Simulation summary

compound  symmetry  system  functional  surface energy σ [J/m^2]
(11-20) ScPt4Al3 surface  R-3m  10.7 Å film  DFT-PBEsol  1.60